{"formula": "Hf2AlN", "sg": "P63/mmc, No. 194", "case": "on the lattice of Ti2AlN", "xc": "r2SCAN+rVV10", "density of states within about 0.2 eV of the Fermi level [states/eV per atom]": 0.311}
{"formula": "CuGa2Te4", "sg": "P-42m", "xc": "r2SCAN", "density of states within about 0.2 eV of the Fermi level [states/eV per atom]": 0.492}
{"formula": "TiB (titanium monoboride)", "sg": "I41/amd, No. 141", "xc": "r2SCAN", "density of states within about 0.2 eV of the Fermi level [states/eV per atom]": 0.477}
{"formula": "BaPdInSn", "sg": "R3m", "xc": "PBEsol", "density of states within about 0.2 eV of the Fermi level [states/eV per atom]": 0.514, "mean Fermi velocity [10⁵ m/s]": 5.277, "shear modulus (Hill average) [GPa]": 21.57, "Young's modulus (Hill average) [GPa]": 56.74, "elastic constant C11 [GPa]": 91.79, "elastic constant C12 [GPa]": 46.10}